According to HSE06, polar orthorhombic (Pca21) Hf0.5Zr0.5O2 with Ga on 6.25% of the cation sites and P on 6.25% of the cation sites (zero stress, one Hf14Zr14Ga2P2O64 special quasirandom structure (SQS)) (remark: not checked against measurements) has a Hill bulk modulus, BH of 164 GPa and a shear modulus (Voigt–Reuss–Hill average) of 80 GPa.

At the HSE06 level, polar orthorhombic (Pca21) ZrO2 with Ca on 6.25% of the cation sites and Nb on 12.5% of the cation sites (zero stress, one Zr26Nb4Ca2O64 special quasirandom structure (SQS)) (remark: not checked against measurements) shows a Hill bulk modulus, BH of 182 GPa and a shear modulus (Voigt–Reuss–Hill average) of 95 GPa.

At the r2SCAN+rVV10 level, polar orthorhombic (Pca21) Hf0.5Zr0.5O2 with Tb on 6.25% of the cation sites and compensating vacancies on 1.56% of the O sites (stress-free, one quasi-random Hf15Zr15Tb2O63 cell) (remark: not checked against measurements) shows a Hill bulk modulus, BH of 212 GPa and a shear modulus (Voigt–Reuss–Hill average) of 105 GPa.

At the LDA level, Pca2₁ HfO2 with 6.25% K on cation sites, compensated by vacancies on 4.69% of O sites (zero stress, one Hf30K2O61 special quasirandom structure (SQS)) (remark: not checked against measurements; the polar phase is strongly distorted) shows a Hill bulk modulus, BH of 206 GPa and a shear modulus (Voigt–Reuss–Hill average) of 91 GPa.